First-principles data

Compound & Symmetry & Case & Functional & Volume [Å3/atom] \\
\hline
BaCaCuO$_3$ & Immm & disordered solid solution & r2SCAN & 14.8 \\
AgGa$_{0.75}$Al$_{0.25}$Se$_2$ & I$\bar{4}$2d & disordered solid solution & r2SCAN & 24.8 \\
IrVSe$_4$ & Cm & - & r²SCAN+rVV10 & 20.6 \\
In$_3$AlN$_4$ & Cm & - & r2SCAN & 14.2 \\